{"compound": "rhombohedral ScFeF6", "space_group": "R-3", "method": "r2SCAN+U", "shortest Fe–F distance [Å]": 1.94, "shortest Sc–F distance [Å]": 2.02}
{"compound": "hexagonal Nb2MgB6", "space_group": "P6/mmm", "method": "r²SCAN", "ħω_p [eV]": 4.5, "rms Fermi velocity [×10⁶ m/s]": 0.64, "total density of states at E_F (spin up + spin down) [per eV per atom]": 0.17, "electron–phonon mass-enhancement parameter λ": 0.31, "λ_tr": 0.31, "phonon energy at 50% of the integrated transport EPC strength λ_tr [meV]": 29}
{"compound": "monoclinic strontium gallate", "space_group": "P2_1/c", "method": "r²SCAN", "rms displacement of Sr along the a axis at 298 K [Å]": 0.093, "rms displacement of Sr along the b axis at 298 K [Å]": 0.092, "root mean square atomic displacement (Sr, ∥ c, 298 K) [Å]": 0.084, "rms displacement of Ga along the a axis at 298 K [Å]": 0.087, "rms displacement of Ga along the b axis at 298 K [Å]": 0.074, "root mean square atomic displacement (Ga, ∥ c, 298 K) [Å]": 0.081}
{"compound": "monoclinic AuAsO4", "space_group": "C2/c", "system": "at 600 kelvin", "method": "r²SCAN", "phonon thermal conductivity (κ_ph) [W/mK]": 3.8, "monoisotopic lattice thermal conductivity [W/mK]": 3.8, "phonon thermal conductivity for a grain size of 100 nm [W/mK]": 2.9, "thermal diffusivity α (lattice only) [mm²/s]": 1.6, "isochoric heat capacity per unit volume [MJ/(m³ K)]": 2.44, "mode-heat-capacity-weighted average anharmonic linewidth as a percentage of frequency": 3.9}